First-principles data

With HSE06 ΔSCF on r2SCAN+rVV10 geometries, we obtain for a C atom (in C4H12N, which has no bond to the surface; bonded to 3 H and C; one of 2 alike) of reacted HNEt2 (turned into C4H12N (with H from the slab, with no bond to the surface)) on (101) face of alpha-cristobalite SiO2 carrying 4.9 hydroxyls per square nanometre as single silanols (coverage = 0.61/nm2) (remark: its lab check passed, but had no case like this; other products may be lower) a core-level C 1s binding energy (from the vacuum level of the adsorbate-free surface, calibrated to one measured line) of 290.94 eV. Calculations on a C atom (bonded to 3 H and N; one of 2 alike) of intact adsorbed HNMe2 on amorphous Si3N4 with 4.3 NH2 and 4.3 NH per nm² (coverage 0.86 per nm²) with r2SCAN ΔSCF on r2SCAN+rVV10 geometries (remark: its lab check passed, but had no case like this; one small patch, and a learned potential made the glass; the surface is metastable, as it has a lower form) yield a core-level C 1s binding energy (from the vacuum level of the adsorbate-free surface, calibrated to one measured line) of 290.06 eV. Calculations on a C atom (bonded to O and 2 C, and to Mo of the surface; C-O 1.41 Å, C-C 1.47 to 1.51 Å, C-surface Mo 2.22 Å) of intact adsorbed hexafluoroacetylacetone (enol) on bare Mo(110) slab (coverage = 0.89/nm2) with r2SCAN ΔSCF on r2SCAN+rVV10 geometries (remark: its lab check passed, but had no case like this) yield a core-level C 1s binding energy (from the Fermi level, calibrated to one measured line) of 285.44 eV. With HSE06 ΔSCF on r2SCAN+rVV10 geometries, we obtain for a C atom (in C3H6O2; bonded to 2 H and 2 C) of reacted EtCOOH (inserted into a surface Si-Si bond) on Si(100)-(2×1), with one OH and one H on each dimer, and every OH on the same side of the row (coverage 0.85 per nm²) (remark: other products may be lower) a core-level C 1s binding energy (from the vacuum level of the adsorbate-free surface, calibrated to one measured line) of 289.51 eV.